{"compound": "Ta3Mo2Ru3B2", "space_group": "Amm2, #38", "method": "DFT-r2SCAN", "energy of formation [eV/atom]": -0.4}
{"compound": "YMnO3 (yttrium manganite)", "space_group": "P2_1/m, #11", "method": "r2SCAN+U", "net moment [μB/atom]": 0.0, "experiment": "YMnO3 (hexagonal, P63cm): saturation moment per atom 0.04 μB (in a saturating field, average per Mn over oxygen-deficient strained film on Al2O3 with coexisting ferromagnetic and antiferromagnetic regions, SQUID magnetometry)"}
{"compound": "Ag2BaSnTe4", "space_group": "I222, #23", "method": "DFT-r2SCAN", "volume [Å³/atom]": 35}
{"compound": "LaCo2Ni3", "space_group": "Cmmm", "method": "DFT-r2SCAN", "density [g/cm³]": 8.31, "energy above competing phases [meV/atom]": 101, "cohesive energy [eV/atom]": 4.63, "states at Fermi level [per eV per atom]": 0.62}
{"compound": "BeMnSiTe4", "space_group": "I-4", "method": "r2SCAN+rVV10", "energy of formation [eV/atom]": -0.3}
{"compound": "P4N3Cl11", "space_group": "P1", "method": "DFT-r2SCAN", "net moment [μB/atom]": 0.0}
{"compound": "GdPd2Si2", "space_group": "I4/mmm, #139", "method": "DFT-r2SCAN", "volume [Å³/atom]": 17}
{"compound": "Sc2MnCo4Al", "space_group": "P4/mmm, #123", "method": "DFT-r2SCAN", "density [g/cm³]": 6.27, "cohesive energy [eV/atom]": 4.52, "states at Fermi level [per eV per atom]": 0.49}
{"compound": "Tl2MnF6", "space_group": "F-43m", "method": "r2SCAN+U", "energy of formation [eV/atom]": -2.3}
{"compound": "NaLiAu2Ge2", "space_group": "Imm2", "method": "DFT-r2SCAN", "bulk modulus [GPa]": 62}
{"compound": "Ca2CrOsO6", "space_group": "P21/m", "method": "DFT-r2SCAN", "largest altermagnetic splitting [eV]": 0.11, "mean altermagnetic splitting [eV]": 0.018, "lead of the best altermagnetic order over the best other [meV per magnetic atom]": 14.6}
{"compound": "Tl(PF6)Ar2", "space_group": "P4/mbm, #127", "method": "DFT-r2SCAN", "computed band gap [eV]": 6.5}
{"compound": "Cu2HfTeS2", "space_group": "C2/m, #12", "method": "DFT-r2SCAN", "remark": "the crystal is unstable", "energy to give off solid S [eV per S atom]": 0.31}
{"compound": "La2NbReN6", "space_group": "R3, #146", "method": "DD-r2SCANH with spin-orbit coupling", "computed band gap [eV]": 1.5}
{"compound": "YBiOSe2", "space_group": "P-3m1, #164", "method": "r2SCAN+rVV10", "energy of formation [eV/atom]": -1.9}
{"compound": "KPF6 (potassium hexafluorophosphate)", "space_group": "R-3, #148", "method": "DFT-r2SCAN", "energy of formation [eV/atom]": -3.0, "experiment": "KPF6 (phase not stated): formation enthalpy -2350.6 kJ/mol"}
{"compound": "PbF2 (lead fluoride)", "space_group": "P6_3/mmc, #194", "method": "r2SCANh", "net moment [μB/atom]": 0.0}
{"compound": "CuSiO3 (copper metasilicate)", "space_group": "Pnma, #62", "method": "DFT-r2SCAN", "largest atomic moment [μB]": 0.68, "magnetisation [T]": 0.00, "lead of parallel spins over the best other order [meV per magnetic atom]": -25}
{"compound": "La2TiSeS4", "space_group": "Pmc2_1, #26", "method": "DFT-HSE06", "computed band gap [eV]": 0.5}
{"compound": "ThFe2Ni3", "space_group": "P6/mmm, #191", "method": "DFT-r2SCAN", "largest atomic moment [μB]": 2.85, "magnetisation [T]": 0.88, "size of the spin polarisation at Fermi level [%]": 51, "lead of parallel spins over the best other order [meV per magnetic atom]": 47}
{"compound": "Co3Fe3O6(BO3)2", "space_group": "P2_1/m, #11", "method": "DFT-r2SCAN", "energy of formation [eV/atom]": -1.7}
{"compound": "V4Co2Ni3Si3", "space_group": "C2, #5", "method": "DFT-r2SCAN", "energy of formation [eV/atom]": -0.5}
{"compound": "Mn3Ni2Al", "space_group": "P4/mmm, #123", "method": "DFT-r2SCAN", "volume [Å³/atom]": 13}
{"compound": "fergusonite praseodymium niobate", "method": "DFT-PBEsol", "density [g/cm³]": 6.16}
{"compound": "Hg3Al2Br8", "space_group": "P-1, #2", "method": "r2SCAN+D4", "density [g/cm³]": 4.86, "energy above competing phases [meV/atom]": 8}
{"compound": "ZnMn2O4 (zinc manganite)", "space_group": "Fddd, #70", "method": "r2SCAN+U+rVV10", "energy of formation [eV/atom]": -2.0, "experiment": "ZnMn2O4 (hetaerolite, I41/amd): formation enthalpy -1337 kJ/mol (298.15 K)"}
{"compound": "HfZrNi", "space_group": "Pnma, #62", "method": "DFT-r2SCAN", "volume [Å³/atom]": 19}
{"compound": "Na2ZnSiO4 (sodium zinc orthosilicate)", "space_group": "Pc, #7", "method": "DFT-PBE", "density [g/cm³]": 3.25, "energy above competing phases [meV/atom]": -20, "cohesive energy [eV/atom]": 4.67, "experiment": "density 3.4 g/cm³ (single crystal)"}
{"compound": "CaGaSiN3", "space_group": "Cc, #9", "method": "an optimally tuned hybrid (PBE-based, with a spin-orbit correction)", "computed excess of the least direct gap over the band gap, by the optimally tuned hybrid [eV]": 0.12}
{"compound": "Mg2ScO2(BO3)", "space_group": "Cm, #8", "method": "DFT-r2SCAN", "energy of formation [eV/atom]": -3.1}
{"compound": "ThSe2 (thorium diselenide)", "space_group": "Pnma, #62", "method": "HSEsol", "computed band gap [eV]": 1.0}
{"compound": "L10 PdZn", "method": "DFT-r2SCAN", "energy of formation [eV/atom]": -0.6}